Calculated properties

[PBEsol on HSE06 geometries] wurtzite GaN (P63mc), Cd on Ga's site next to Cd on Ga's site, charge +1, spin 3/2, about C1 symmetry, nucleus: Cd with 4 N at 2.12 to 2.23 Å, part of the defect, 2.17 Å from the atom with the most spin (remark: the isotropic part lacks core polarization): A_iso(¹¹¹Cd) = 89.0 MHz, anisotropic ¹¹¹Cd hyperfine coupling constant b (A∥ = a + 2b) = 4.17 MHz